Computed values

* Ag₂SbTe₂Se (Cmc2₁, no. 36): r2SCAN meta-GGA lattice constant a 12.57 Å, lattice constant b 7.268 Å, lattice constant c 8.089 Å, density 6.039 g/cm³, mean distance to the nearest neighbour 2.647 Å, shortest distance between two atoms 2.555 Å
* PbMn₂Cl₆ (112̄0) surface (P3̄1m, no. 162), 12.9 Å film: r²SCAN+rVV10 electron affinity 3.63 eV